Relaxed structures from a DFT study of an O vacancy holding one H in amorphous Sn-Zn oxide (Sn:Zn = 1:2)

They can include metastable forms and reference structures, such as a clean host or a free molecule. Learned potentials proposed many of the starting structures, and made any amorphous part.

A periodic cell (HO87Sn22Zn44, charge +1), relaxed in r2SCAN:
154
Lattice="12.4159 0 0 0 12.4159 0 0 0 12.4159" pbc="T T T"
Zn 4.775 5.784 0.022
O 2.009 6.15 0.113
Zn 8.908 8.624 0.228
Sn 4.96 8.851 0.191
Sn 2.37 4.155 0.267
O 2.927 9.082 0.382
O 0.812 10.732 0.471
Sn 5.177 12.044 0.639
O 2.851 2.231 0.718
O 9.167 4.074 0.668
O 10.443 11.623 0.828
O 3.131 11.836 0.777
O 0.264 7.944 1.097
Zn 11.557 10.09 1.314
Zn 8.546 11.891 1.307
O 8.888 1.399 1.359
Sn 11.25 4.047 1.415
Zn 7.505 4.947 1.469
Zn 11.088 0.919 1.554
O 3.983 4.493 1.582
O 4.455 7.297 1.558
Sn 2.26 7.514 1.596
Zn 4.848 2.776 1.736
O 0.836 3.855 1.681
O 5.436 10.271 1.693
O 9.977 8.853 1.828
Sn 1.973 10.762 2.091
O 5.166 0.963 2.191
Zn 1.638 2.06 2.25
Zn 11.229 7.309 2.189
O 10.439 5.588 2.372
O 0.33 0.72 2.493
O 6.868 3.427 2.56
O 10.715 2.675 2.855
O 2.571 9.047 2.903
Zn 8.673 2.527 2.964
O 0.102 10.479 3.104
O 8.342 11.297 3.122
O 2.004 6.268 3.215
Zn 3.003 4.609 3.305
O 7.048 6.106 3.273
Zn 5.144 6.776 3.266
Zn 6.46 10.563 3.359
Zn 9.304 9.562 3.523
Zn 3.966 0.617 3.684
O 2.416 11.865 3.672
O 2.837 2.715 3.763
O 11.643 7.258 4.099
O 4.721 5.032 4.239
Zn 10.2 5.573 4.326
O 7.508 9.157 4.308
Sn 0.467 12.222 4.31
Sn 6.682 4.38 4.363
Zn 12.276 9.088 4.411
Zn 11.736 2.809 4.474
O 5.519 11.863 4.528
O 8.708 3.992 4.668
Zn 7.655 7.315 4.656
Zn 3.131 8.706 4.655
Zn 9.099 12.123 4.66
O 8.309 1.446 4.873
O 11.916 4.682 4.938
H 6.029 2.776 5.031
Sn 0.804 6.265 4.95
O 10.96 12.318 4.986
Zn 6.387 1.125 5.052
O 4.642 7.522 5.137
O 0.71 1.66 5.203
O 10.433 9.48 5.248
O 1.379 8.179 5.333
O 9.182 6.636 5.645
O 3.568 0.874 5.654
O 2.283 5.061 5.735
Sn 2.522 2.601 5.798
O 0.608 10.984 5.94
O 6.503 5.329 6.218
Sn 4.323 5.495 6.205
Zn 7.819 9.734 6.196
O 3.564 9.853 6.202
Sn 8.964 2.755 6.288
O 10.924 2.745 6.423
Sn 4.568 11.694 6.404
Zn 10.624 7.915 6.599
Sn 11.017 10.972 6.617
O 8.865 11.308 6.64
O 4.12 3.524 6.689
O 12.083 6.461 6.843
O 7.06 7.973 6.816
Zn 1.499 9.475 6.851
O 6.086 10.407 6.897
O 6.008 0.79 6.982
Zn 11.324 4.594 7.034
Sn 5.112 8.569 6.957
Zn 12.314 1.547 7.234
Sn 8.078 6.321 7.428
O 8.991 4.42 7.532
O 1.677 2.168 7.601
O 4.366 6.778 7.736
O 11.713 9.404 7.71
Zn 7.46 12.153 7.793
O 11.291 0.045 7.91
Zn 5.102 2.297 7.859
O 8.512 1.872 8.087
O 1.827 8.016 8.082
O 9.531 7.511 8.177
O 3.819 11.853 8.251
Sn 0.553 6.547 8.647
Zn 2.717 0.91 8.657
O 6.093 3.474 8.941
O 12.058 4.747 8.886
O 4.728 9.044 8.873
Zn 10.052 1.031 9.035
Sn 7.993 3.718 9.267
O 7.573 5.768 9.346
O 11.802 1.91 9.525
O 3.73 2.344 9.51
O 2.27 5.932 9.538
Sn 3.343 7.733 9.515
Zn 0.169 9.476 9.498
Zn 4.974 10.891 9.46
O 6.857 11.58 9.559
Zn 2.859 4.082 9.685
Zn 9.938 8.109 9.923
Zn 0.21 0.282 10.015
O 12.019 7.579 10.126
O 2.066 9.319 10.185
O 9.725 3.729 10.411
O 12.004 11.012 10.435
O 2.097 0.061 10.504
Sn 11.894 3.593 10.564
Zn 5.346 3.032 10.742
Zn 6.996 0.644 10.827
O 9.321 0.637 10.798
O 7.412 2.597 11.014
O 1.413 3.49 11
Zn 7.146 6.839 10.989
O 9.326 9.729 10.979
Zn 7.473 10.328 10.955
O 4.548 7.399 11.14
Zn 10.348 11.362 11.3
Zn 3.158 1.438 11.404
O 4.008 4.315 11.355
O 9.141 7.12 11.433
O 4.587 10.615 11.406
O 5.131 1.11 11.64
Sn 2.366 10.7 11.556
Zn 9.598 5.372 11.668
Zn 0.228 6.854 11.864
Sn 9.173 2.303 12.011
O 11.59 5.126 11.981
O 6.901 8.683 11.965
O 11.233 2.45 12.394
O 6.671 5.594 12.36
O 7.131 11.77 12.405

A periodic cell (HO87Sn22Zn44, charge +1), relaxed in HSE06:
154
Lattice="12.4159 0 0 0 12.4159 0 0 0 12.4159" pbc="T T T"
Zn 4.745 5.783 0.019
O 7.129 11.773 0.003
O 2.019 6.146 0.121
Zn 8.904 8.609 0.226
Sn 4.951 8.84 0.195
Sn 2.344 4.156 0.276
O 2.931 9.076 0.387
O 0.828 10.725 0.466
O 9.173 4.082 0.648
Sn 5.18 12.023 0.631
O 2.819 2.225 0.718
O 10.438 11.626 0.813
O 3.143 11.807 0.787
O 0.281 7.932 1.097
O 8.92 1.418 1.342
Zn 11.551 10.109 1.311
Zn 8.552 11.917 1.319
Sn 11.236 4.056 1.402
Zn 11.075 0.931 1.531
Zn 7.483 4.913 1.454
O 3.94 4.472 1.59
O 4.444 7.294 1.555
Sn 2.26 7.51 1.596
Zn 4.693 2.703 1.688
O 0.813 3.857 1.662
O 5.445 10.261 1.682
O 9.983 8.853 1.823
Sn 1.969 10.741 2.085
O 5.152 0.935 2.178
Zn 11.242 7.319 2.2
Zn 1.6 2.075 2.268
O 10.462 5.592 2.369
O 0.296 0.729 2.497
O 6.926 3.43 2.598
O 10.719 2.71 2.855
O 2.577 9.046 2.893
Zn 8.693 2.545 2.966
O 0.106 10.474 3.092
O 8.353 11.305 3.13
O 1.989 6.28 3.208
Zn 3.003 4.627 3.334
O 7.045 6.11 3.287
Zn 5.155 6.768 3.258
Zn 6.479 10.555 3.353
Zn 9.309 9.566 3.519
O 2.385 11.869 3.642
Zn 3.992 0.522 3.677
O 2.798 2.734 3.773
O 11.657 7.265 4.109
O 4.735 5.029 4.242
Zn 10.216 5.584 4.33
O 7.523 9.151 4.305
Sn 0.444 12.214 4.289
Sn 6.698 4.386 4.369
Zn 12.276 9.102 4.428
Zn 11.749 2.834 4.475
O 5.547 11.852 4.544
O 8.715 4.01 4.705
Zn 7.64 7.308 4.678
Zn 3.138 8.701 4.651
Zn 9.085 12.133 4.688
O 8.321 1.466 4.907
O 11.938 4.703 4.958
Sn 0.816 6.287 4.954
O 10.956 12.297 4.978
Zn 6.4 1.135 5.078
H 6.03 2.799 5.054
O 4.657 7.534 5.125
O 0.708 1.641 5.183
O 1.386 8.192 5.332
O 10.435 9.485 5.255
O 3.596 0.845 5.629
O 2.302 5.126 5.727
O 9.181 6.642 5.656
Sn 2.537 2.539 5.781
O 0.597 10.983 5.916
O 6.498 5.327 6.218
Sn 4.32 5.493 6.189
Zn 7.823 9.711 6.193
O 3.588 9.854 6.195
Sn 8.983 2.779 6.299
O 10.935 2.76 6.424
Sn 4.588 11.682 6.41
Zn 10.625 7.918 6.613
Sn 11.017 10.974 6.612
O 8.864 11.289 6.646
O 4.091 3.521 6.667
O 7.046 7.956 6.816
Zn 1.501 9.481 6.844
O 12.103 6.478 6.858
Sn 5.108 8.555 6.948
O 6.091 10.393 6.908
O 6.006 0.778 6.995
Zn 11.365 4.601 7.035
Zn 12.317 1.521 7.199
Sn 8.079 6.319 7.428
O 8.988 4.436 7.536
O 1.69 2.114 7.565
O 4.348 6.779 7.706
O 11.718 9.425 7.708
Zn 5.105 2.32 7.842
Zn 7.431 12.089 7.793
O 11.272 0.053 7.883
O 8.53 1.917 8.088
O 1.818 8.041 8.107
O 9.503 7.532 8.175
O 3.826 11.842 8.239
Zn 2.733 0.898 8.669
Sn 0.563 6.562 8.653
O 6.106 3.466 8.941
O 12.085 4.757 8.894
O 4.723 9.029 8.857
Zn 10.064 1.052 9.028
Sn 8.001 3.717 9.254
O 7.575 5.757 9.335
O 11.817 1.91 9.544
O 3.726 2.348 9.512
O 2.277 5.956 9.531
Sn 3.335 7.749 9.514
Zn 0.175 9.489 9.506
Zn 4.971 10.873 9.456
O 6.848 11.573 9.577
Zn 2.856 4.094 9.71
Zn 9.924 8.111 9.923
Zn 0.223 0.295 10.077
O 12.026 7.582 10.121
O 2.081 9.334 10.198
O 9.73 3.73 10.394
O 11.98 11.027 10.423
O 2.113 0.048 10.521
Sn 11.894 3.598 10.557
Zn 5.352 3.038 10.73
Zn 7.008 0.645 10.841
O 9.319 0.656 10.793
O 7.426 2.605 11.005
O 1.401 3.506 11.009
Zn 7.138 6.82 10.996
O 9.307 9.723 10.986
Zn 7.456 10.32 10.977
O 4.524 7.412 11.136
Zn 10.323 11.361 11.286
Zn 3.172 1.443 11.398
O 3.993 4.291 11.377
O 9.125 7.111 11.425
O 4.589 10.605 11.413
Zn 9.614 5.371 11.645
Sn 2.386 10.695 11.57
O 5.133 1.112 11.664
Zn 0.239 6.851 11.863
Sn 9.181 2.317 11.996
O 11.593 5.124 11.969
O 6.879 8.673 11.976
O 11.227 2.469 12.383
O 6.641 5.59 12.366

A periodic cell (HO87Sn22Zn44, net moment 1 μB), relaxed in r2SCAN:
154
Lattice="12.4159 0 0 0 12.4159 0 0 0 12.4159" pbc="T T T"
Zn 4.804 5.788 0.017
O 1.993 6.168 0.126
Sn 4.96 8.843 0.132
Zn 8.88 8.613 0.22
Sn 2.393 4.174 0.273
O 2.931 9.04 0.303
O 0.805 10.717 0.474
Sn 5.181 12.034 0.64
O 2.846 2.241 0.727
O 9.163 4.058 0.692
O 3.133 11.824 0.796
O 10.461 11.606 0.868
O 0.238 7.972 1.094
Zn 11.554 10.04 1.325
Zn 8.553 11.871 1.319
O 8.889 1.378 1.361
Sn 11.269 4.046 1.41
Zn 7.53 4.977 1.497
O 4.45 7.311 1.527
Zn 11.133 0.906 1.554
O 3.995 4.502 1.579
Sn 2.251 7.554 1.583
O 5.45 10.23 1.642
Zn 4.927 2.801 1.714
O 0.854 3.879 1.693
O 9.948 8.824 1.828
Sn 1.914 10.853 2.118
O 5.177 0.96 2.199
Zn 11.224 7.295 2.191
Zn 1.622 2.089 2.251
O 10.454 5.575 2.372
O 0.416 0.641 2.457
O 6.83 3.387 2.481
O 10.79 2.62 2.813
Zn 8.713 2.544 2.933
O 2.573 9.112 2.856
O 0.079 10.49 3.131
O 8.298 11.222 3.12
O 1.984 6.303 3.207
Zn 5.173 6.755 3.199
Zn 2.983 4.638 3.275
O 7.055 6.064 3.251
Zn 6.432 10.394 3.324
Zn 9.27 9.469 3.544
Zn 3.936 0.67 3.666
O 2.425 11.861 3.747
O 2.823 2.743 3.751
O 11.62 7.268 4.102
O 4.695 5.076 4.199
Sn 6.668 4.316 4.34
Zn 10.159 5.558 4.33
O 7.489 9.066 4.342
Sn 0.477 12.239 4.348
Zn 12.26 9.092 4.431
O 5.418 11.719 4.411
Zn 11.66 2.815 4.516
O 8.775 4.006 4.54
Zn 3.133 8.741 4.61
Zn 9.172 12.082 4.58
Zn 6.573 0.785 4.749
O 8.352 1.418 4.679
Zn 7.537 7.211 4.766
O 11.893 4.684 4.957
Sn 0.774 6.266 4.952
O 10.98 12.332 5.003
O 4.658 7.574 5.111
O 0.699 1.686 5.201
O 1.388 8.18 5.309
O 10.417 9.49 5.253
O 3.632 0.95 5.639
O 2.276 5.07 5.729
O 9.174 6.646 5.682
Sn 2.527 2.658 5.779
O 0.6 10.966 5.957
O 6.512 5.518 6.127
Sn 4.317 5.577 6.143
Zn 7.831 9.739 6.213
O 3.54 9.877 6.191
Sn 8.806 2.766 6.252
H 7.043 3.038 6.324
Sn 4.583 11.707 6.343
O 10.804 2.726 6.394
O 4.183 3.584 6.601
Zn 10.59 7.921 6.614
Sn 11.014 10.982 6.64
O 8.885 11.323 6.628
O 6.148 0.711 6.715
O 12.052 6.466 6.833
Zn 1.551 9.483 6.824
O 6.076 10.408 6.841
O 7.08 8.023 6.947
Sn 5.117 8.599 6.954
Zn 11.181 4.609 7.053
Zn 12.293 1.635 7.236
Zn 5.549 2.443 7.299
Sn 8.082 6.323 7.476
O 1.694 2.231 7.571
O 9.03 4.442 7.566
O 4.337 6.816 7.714
O 11.63 9.403 7.74
Zn 7.544 12.254 7.805
O 11.364 0.056 7.919
O 8.565 1.81 8.148
O 1.785 8.033 8.067
O 9.556 7.463 8.231
O 3.907 11.95 8.204
Zn 2.847 1.026 8.597
Sn 0.515 6.555 8.635
O 6.103 3.288 8.878
O 12.024 4.754 8.879
O 4.679 9.099 8.851
Zn 10.107 1.027 9.06
Sn 7.994 3.66 9.262
O 7.496 5.7 9.35
Zn 4.98 10.936 9.446
O 11.847 1.929 9.512
O 2.239 5.968 9.527
Sn 3.319 7.759 9.494
Zn 0.164 9.486 9.481
O 6.875 11.617 9.533
O 3.559 2.383 9.697
Zn 2.799 4.134 9.72
Zn 0.267 0.267 9.933
Zn 9.964 8.135 9.946
O 12.017 7.589 10.135
O 2.054 9.33 10.162
O 9.718 3.725 10.426
O 12.014 11.024 10.428
O 2.121 0.014 10.489
Zn 5.247 2.974 10.63
Sn 11.867 3.61 10.567
O 9.358 0.631 10.825
Zn 6.968 0.666 10.831
Zn 7.5 10.362 10.933
O 7.408 2.604 11.023
O 1.362 3.579 11.044
Zn 7.131 6.841 10.959
O 9.347 9.745 10.998
O 4.577 7.393 11.079
Zn 10.385 11.374 11.331
Zn 3.1 1.426 11.429
O 4.023 4.361 11.354
O 9.125 7.116 11.416
O 4.584 10.629 11.389
Sn 2.361 10.689 11.559
O 5.12 1.099 11.65
Zn 9.561 5.369 11.693
Zn 0.221 6.849 11.867
O 6.904 8.703 11.91
Sn 9.17 2.292 12.022
O 11.555 5.146 11.993
O 11.239 2.451 12.392
O 6.701 5.671 12.404
O 7.141 11.776 12.401

A periodic cell (HO87Sn22Zn44, net moment 1 μB), relaxed in HSE06:
154
Lattice="12.4159 0 0 0 12.4159 0 0 0 12.4159" pbc="T T T"
Zn 4.773 5.799 0.004
O 2.017 6.153 0.133
Sn 4.953 8.846 0.138
Zn 8.885 8.607 0.211
Sn 2.385 4.16 0.289
O 2.935 9.055 0.337
O 0.822 10.714 0.478
Sn 5.181 12.028 0.629
O 2.813 2.232 0.722
O 9.165 4.074 0.676
O 3.145 11.798 0.807
O 10.453 11.623 0.851
O 0.27 7.947 1.093
O 8.904 1.404 1.349
Zn 11.548 10.082 1.333
Zn 8.555 11.9 1.327
Sn 11.264 4.059 1.402
Zn 11.111 0.932 1.542
Zn 7.518 4.972 1.487
O 4.446 7.311 1.522
O 3.972 4.483 1.592
Sn 2.258 7.534 1.584
O 5.458 10.236 1.633
Zn 4.935 2.801 1.738
O 0.838 3.881 1.682
O 9.962 8.83 1.818
Sn 1.938 10.793 2.108
O 5.165 0.946 2.179
Zn 11.246 7.312 2.201
Zn 1.602 2.085 2.252
O 10.475 5.586 2.365
O 0.362 0.67 2.477
O 6.832 3.392 2.485
O 10.78 2.664 2.813
Zn 8.716 2.556 2.942
O 2.586 9.08 2.862
O 0.098 10.474 3.117
O 8.32 11.227 3.122
O 1.974 6.304 3.205
Zn 5.178 6.731 3.184
Zn 2.974 4.638 3.297
O 7.05 6.051 3.267
Zn 6.454 10.419 3.32
Zn 9.275 9.472 3.537
Zn 3.948 0.596 3.645
O 2.395 11.857 3.703
O 2.79 2.747 3.764
O 11.637 7.273 4.112
O 4.698 5.071 4.203
Sn 6.665 4.307 4.348
Zn 10.168 5.561 4.326
O 7.497 9.065 4.332
Sn 0.457 12.221 4.318
O 5.456 11.738 4.427
Zn 11.677 2.83 4.51
Zn 12.265 9.102 4.457
O 8.765 4.013 4.554
Zn 3.143 8.705 4.616
Zn 9.147 12.088 4.616
O 8.359 1.431 4.7
Zn 6.545 0.874 4.79
Zn 7.524 7.211 4.775
O 11.905 4.699 4.973
Sn 0.781 6.276 4.956
O 10.978 12.298 4.993
O 4.677 7.567 5.109
O 0.695 1.657 5.186
O 1.398 8.175 5.319
O 10.415 9.489 5.258
O 3.649 0.915 5.611
O 2.287 5.114 5.721
O 9.163 6.638 5.686
Sn 2.541 2.598 5.764
O 0.587 10.947 5.929
O 6.499 5.487 6.14
Sn 4.309 5.569 6.132
Zn 7.824 9.727 6.206
O 3.563 9.875 6.177
Sn 8.821 2.782 6.253
H 7.068 3.038 6.34
Sn 4.608 11.696 6.344
O 10.809 2.736 6.389
O 4.159 3.575 6.582
Zn 10.584 7.92 6.627
Sn 11.01 10.978 6.636
O 8.881 11.312 6.631
O 6.138 0.716 6.741
O 12.066 6.475 6.848
Zn 1.585 9.496 6.807
O 6.073 10.386 6.843
O 7.063 7.997 6.933
Sn 5.113 8.582 6.947
Zn 11.203 4.611 7.06
Zn 12.3 1.597 7.184
Zn 5.546 2.469 7.302
O 1.705 2.182 7.534
Sn 8.075 6.31 7.468
O 9.031 4.443 7.569
O 4.307 6.819 7.684
O 11.598 9.42 7.752
Zn 7.55 12.258 7.81
O 11.352 0.059 7.897
O 8.581 1.827 8.145
O 1.76 8.073 8.099
O 9.522 7.467 8.225
O 3.907 11.936 8.186
Zn 2.865 1.019 8.604
Sn 0.517 6.57 8.638
O 4.669 9.086 8.833
O 6.119 3.275 8.89
O 12.044 4.764 8.889
Zn 10.127 1.051 9.059
Sn 8.002 3.653 9.253
O 7.497 5.683 9.336
Zn 4.983 10.925 9.434
O 11.864 1.93 9.535
O 2.242 5.996 9.512
Sn 3.305 7.781 9.495
Zn 0.169 9.493 9.485
O 6.873 11.616 9.537
O 3.547 2.391 9.699
Zn 2.793 4.153 9.749
Zn 9.953 8.135 9.937
Zn 0.278 0.276 9.981
O 12.02 7.587 10.131
O 2.062 9.333 10.193
O 9.725 3.727 10.412
O 11.999 11.033 10.422
O 2.133 0 10.506
Zn 5.242 2.973 10.624
Sn 11.871 3.615 10.564
Zn 6.984 0.667 10.841
O 9.36 0.654 10.823
Zn 7.484 10.359 10.947
O 7.428 2.611 11.019
Zn 7.134 6.823 10.965
O 9.33 9.742 10.997
O 1.353 3.606 11.054
O 4.539 7.42 11.081
Zn 10.365 11.376 11.316
Zn 3.11 1.427 11.43
O 4.013 4.345 11.373
O 9.113 7.112 11.405
O 4.583 10.622 11.39
O 5.124 1.09 11.649
Sn 2.376 10.689 11.573
Zn 9.583 5.37 11.671
Zn 0.242 6.84 11.866
O 6.883 8.698 11.916
Sn 9.177 2.312 12.014
O 11.56 5.144 11.984
O 11.23 2.476 12.387
O 6.67 5.678 12.412
O 7.136 11.78 12.411

A periodic cell (HO87Sn22Zn44, charge -1), relaxed in r2SCAN:
154
Lattice="12.4159 0 0 0 12.4159 0 0 0 12.4159" pbc="T T T"
Zn 4.796 5.793 0.024
O 2.022 6.166 0.109
Zn 8.902 8.63 0.245
Sn 4.972 8.862 0.166
Sn 2.399 4.164 0.25
O 2.941 9.054 0.32
O 0.816 10.711 0.475
Sn 5.183 12.054 0.631
O 2.851 2.233 0.68
O 9.194 4.082 0.705
O 3.132 11.831 0.773
O 10.49 11.62 0.887
O 0.267 7.965 1.088
O 8.903 1.395 1.342
Zn 11.564 10.056 1.349
Zn 8.571 11.893 1.304
Sn 11.299 4.048 1.426
Zn 7.554 5.02 1.489
O 4.456 7.319 1.549
Zn 11.143 0.923 1.577
O 3.977 4.511 1.569
Sn 2.268 7.547 1.586
Zn 4.953 2.833 1.747
O 0.887 3.873 1.683
O 5.447 10.271 1.674
O 9.978 8.823 1.842
Sn 1.933 10.851 2.113
O 5.142 0.976 2.172
Zn 1.665 2.076 2.238
Zn 11.257 7.309 2.199
O 6.784 3.481 2.445
O 10.493 5.591 2.365
O 0.443 0.639 2.45
O 10.81 2.621 2.809
Zn 8.676 2.545 2.899
O 2.572 9.105 2.865
O 0.095 10.49 3.133
O 8.353 11.185 3.067
O 1.983 6.299 3.207
Zn 5.162 6.794 3.245
Zn 2.985 4.631 3.285
O 7.044 6.138 3.269
Zn 6.465 10.541 3.364
Zn 9.282 9.486 3.553
Zn 3.971 0.659 3.695
O 2.443 11.857 3.736
O 2.842 2.731 3.759
O 11.624 7.285 4.113
O 4.71 5.061 4.204
Sn 6.682 4.352 4.316
Zn 10.138 5.544 4.316
Sn 0.487 12.249 4.344
O 8.72 4.04 4.434
O 7.487 9.137 4.366
Zn 12.268 9.105 4.444
O 8.277 1.379 4.458
Zn 11.607 2.811 4.548
O 5.494 11.855 4.499
Zn 3.119 8.74 4.624
Zn 9.133 12.126 4.557
H 5.876 2.738 4.797
Zn 7.583 7.282 4.758
O 11.874 4.692 4.943
Zn 6.45 1.125 4.962
Sn 0.766 6.259 4.954
O 10.972 12.327 4.988
O 4.637 7.553 5.115
O 0.686 1.699 5.193
O 1.383 8.172 5.328
O 10.421 9.495 5.269
O 3.554 0.903 5.674
O 2.274 5.059 5.712
O 9.183 6.642 5.685
Sn 2.503 2.634 5.793
O 0.603 10.98 5.947
O 6.505 5.358 6.162
Sn 4.335 5.512 6.168
Zn 7.816 9.787 6.237
O 3.542 9.872 6.193
Sn 8.723 2.727 6.257
O 10.781 2.738 6.411
Sn 4.592 11.718 6.384
Zn 10.609 7.93 6.611
Sn 11.006 11.001 6.632
O 4.116 3.553 6.686
O 8.878 11.364 6.656
O 12.05 6.458 6.849
Zn 1.519 9.479 6.842
O 6.04 0.802 6.916
O 7.055 7.972 6.854
Sn 5.102 8.582 6.94
O 6.063 10.394 6.873
Zn 11.131 4.614 7.078
Zn 12.239 1.666 7.247
Sn 8.102 6.335 7.487
O 1.655 2.191 7.593
O 9.089 4.509 7.629
O 4.35 6.79 7.709
O 11.706 9.42 7.711
Zn 5.184 2.341 7.782
Zn 7.574 12.387 7.857
O 11.373 0.043 7.951
O 1.812 8.013 8.078
O 9.516 7.588 8.212
O 3.852 11.881 8.236
O 8.51 1.795 8.409
Zn 2.74 0.939 8.614
Sn 0.551 6.526 8.634
O 12.055 4.738 8.889
O 4.713 9.062 8.858
O 6.112 3.475 8.954
Zn 10.111 1.019 9.105
Sn 8.03 3.689 9.278
O 7.548 5.769 9.381
Zn 5.012 10.912 9.44
O 11.846 1.918 9.534
O 3.737 2.354 9.498
O 2.281 5.934 9.522
Sn 3.344 7.74 9.505
Zn 0.183 9.462 9.477
O 6.886 11.605 9.549
Zn 2.885 4.09 9.668
Zn 0.241 0.237 9.908
Zn 9.966 8.138 9.956
O 12.035 7.572 10.122
O 2.076 9.326 10.165
O 2.115 0.047 10.479
O 9.755 3.746 10.459
O 12.046 10.989 10.452
Sn 11.911 3.6 10.577
Zn 5.355 3.016 10.73
Zn 7.043 0.672 10.828
O 9.382 0.613 10.893
Zn 7.513 10.368 10.948
O 1.434 3.524 10.985
Zn 7.156 6.864 10.978
O 9.361 9.751 11.021
O 7.421 2.627 11.074
O 4.578 7.399 11.111
O 4.039 4.332 11.34
Zn 3.163 1.44 11.374
O 9.164 7.129 11.45
O 4.593 10.627 11.392
Zn 10.419 11.367 11.358
O 5.137 1.101 11.613
Sn 2.367 10.696 11.554
Zn 9.619 5.382 11.699
Zn 0.246 6.858 11.861
O 6.918 8.713 11.942
Sn 9.203 2.317 12.027
O 11.617 5.14 11.996
O 11.277 2.466 12.401
O 6.694 5.686 12.403
O 7.141 11.787 12.405

A periodic cell (HO87Sn22Zn44, charge -1), relaxed in HSE06:
154
Lattice="12.4159 0 0 0 12.4159 0 0 0 12.4159" pbc="T T T"
Zn 4.778 5.807 0.022
O 6.673 5.754 0.027
O 7.141 11.795 0.004
O 2.028 6.166 0.137
Zn 8.889 8.613 0.232
Sn 4.965 8.858 0.152
Sn 2.395 4.168 0.297
O 2.945 9.06 0.343
O 0.83 10.711 0.484
Sn 5.189 12.042 0.63
O 2.82 2.238 0.726
O 9.177 4.093 0.704
O 3.15 11.804 0.808
O 10.485 11.632 0.893
O 0.284 7.958 1.099
O 8.909 1.418 1.335
Zn 8.572 11.918 1.324
Sn 11.288 4.068 1.422
Zn 11.557 10.079 1.358
Zn 7.533 5.014 1.486
O 4.445 7.327 1.54
Zn 11.126 0.95 1.565
O 3.955 4.504 1.604
Sn 2.268 7.544 1.594
O 5.462 10.251 1.645
O 0.863 3.894 1.698
Zn 4.941 2.825 1.751
O 9.978 8.819 1.83
Sn 1.937 10.812 2.116
O 5.153 0.96 2.176
Zn 11.271 7.319 2.216
Zn 1.617 2.092 2.268
O 6.77 3.484 2.449
O 10.501 5.601 2.368
O 0.396 0.655 2.475
O 10.815 2.66 2.81
Zn 8.701 2.574 2.894
O 2.586 9.094 2.869
O 0.105 10.475 3.133
O 8.355 11.171 3.076
O 1.973 6.317 3.216
Zn 5.166 6.772 3.218
Zn 2.968 4.645 3.318
O 7.038 6.134 3.287
Zn 6.481 10.465 3.333
Zn 9.291 9.467 3.551
Zn 3.966 0.581 3.661
O 2.404 11.853 3.719
O 2.798 2.749 3.782
O 11.635 7.289 4.128
O 4.715 5.063 4.202
Sn 6.677 4.352 4.309
Zn 10.148 5.545 4.323
Sn 0.462 12.228 4.332
O 8.325 1.378 4.429
O 8.706 4.054 4.422
O 7.51 9.103 4.368
O 5.481 11.772 4.448
Zn 12.267 9.114 4.483
Zn 11.617 2.826 4.556
Zn 3.127 8.716 4.628
Zn 9.144 12.11 4.569
Zn 6.502 1.014 4.778
H 5.912 2.713 4.772
Zn 7.565 7.254 4.796
O 11.888 4.707 4.971
Sn 0.767 6.273 4.969
O 10.977 12.292 4.997
O 4.656 7.553 5.11
O 0.683 1.665 5.19
O 1.393 8.172 5.34
O 10.416 9.489 5.283
O 3.627 0.887 5.631
O 2.289 5.118 5.716
O 9.172 6.617 5.713
Sn 2.534 2.569 5.779
O 0.586 10.95 5.934
Sn 4.315 5.533 6.142
Sn 8.687 2.75 6.242
O 6.483 5.324 6.167
Zn 7.827 9.759 6.239
O 3.566 9.876 6.186
O 10.755 2.742 6.402
Sn 4.649 11.704 6.359
O 4.132 3.556 6.623
Zn 10.587 7.928 6.642
Sn 11.003 10.997 6.65
O 8.894 11.338 6.666
O 6.156 0.734 6.767
Zn 1.576 9.499 6.824
O 12.05 6.47 6.869
O 7.039 7.93 6.866
Sn 5.1 8.566 6.939
O 6.072 10.352 6.858
Zn 11.128 4.607 7.1
Zn 12.256 1.644 7.2
Zn 5.593 2.498 7.296
O 1.692 2.158 7.548
Sn 8.093 6.306 7.507
O 9.092 4.511 7.666
O 4.314 6.799 7.682
O 11.633 9.433 7.752
O 11.383 0.058 7.934
Zn 7.62 12.393 7.87
O 1.774 8.063 8.106
O 9.473 7.572 8.231
O 3.925 11.926 8.198
O 8.541 1.771 8.444
Zn 2.883 1.014 8.605
Sn 0.529 6.558 8.644
O 4.682 9.07 8.836
O 6.124 3.326 8.884
O 12.06 4.761 8.91
Zn 10.159 1.036 9.131
Sn 8.022 3.644 9.273
O 7.484 5.706 9.367
Zn 5.017 10.917 9.435
O 2.257 5.993 9.523
Sn 3.315 7.778 9.507
Zn 0.178 9.488 9.492
O 11.884 1.933 9.565
O 6.89 11.616 9.552
O 3.557 2.39 9.705
Zn 2.813 4.152 9.758
Zn 0.296 0.258 9.943
Zn 9.96 8.156 9.957
O 12.028 7.585 10.133
O 2.071 9.329 10.2
O 12.022 11.025 10.44
O 9.745 3.746 10.458
O 2.145 12.414 10.507
Zn 5.261 2.973 10.621
Sn 11.883 3.621 10.589
Zn 7.025 0.686 10.842
O 9.392 0.639 10.914
Zn 7.142 6.848 10.966
O 9.353 9.757 11.033
Zn 7.509 10.381 10.961
O 7.417 2.646 11.067
O 1.369 3.617 11.064
O 4.545 7.427 11.097
Zn 3.12 1.429 11.435
O 4.032 4.347 11.384
O 9.13 7.125 11.421
O 4.588 10.621 11.393
Zn 10.406 11.38 11.364
O 5.13 1.087 11.639
Sn 2.385 10.691 11.579
Zn 9.604 5.386 11.697
Zn 0.255 6.85 11.873
O 6.895 8.72 11.924
Sn 9.19 2.336 12.024
O 11.583 5.16 12.006
O 11.253 2.498 12.407
